| Crystal | Space group | Case | Functional | Result |
|---|---|---|---|---|
| SrCaAl4Po8 | P422 | - | HSE06 | density 6.440 g/cm³; mean distance to the nearest neighbour 2.845 Å; lattice constant a 8.464 Å; lattice constant c 6.866 Å; mean distance from Sr to its 8 nearest neighbours 3.597 Å; mean distance from Ca to its 8 nearest neighbours 3.519 Å |
| intermetallic Ni2CuAl3(110) | P4/mmm | 8.2-Å-thick slab | HSE06 | calculated band gap 0.00 eV |
| CuHg2AlSe4 | I-4 | - | LDA | calculated gap between filled and empty levels 0.000 eV |
| anticotunnite lithium oxide | - | Si-on-Li substitution (4-fold site), 1-in-32 replacement | PBEsol | substitution energy 3.97 eV |
| TlGeVCl6 | P312 | Cd-on-Tl substitution, doped with 25% cadmium | PBEsol | net spin moment of the cell 9 μB; largest spin moment on one atom 2.020 μB |
| BaLa5Sb6 (barium lanthanum antimonide) | C2/m | (010) surface plane, 6.9-Å-thick slab | HSEsol | work function 3.90 eV |
| TaMoN (tantalum molybdenum nitride) | R3m | (11-20) surface plane, 5.9-Å-thick slab | HSE06 | density of states within about 0.2 eV of the Fermi level 0.418 states/eV per atom |
| Sc3MoO6 (scandium molybdenum oxide) | R-3 | - | PBEsol | largest spin moment on one atom 1.744 μB |